According to HSE12, Fr₂RbBiH₅F (I4mm, #107) has a calculated bandgap energy of 3.22 eV.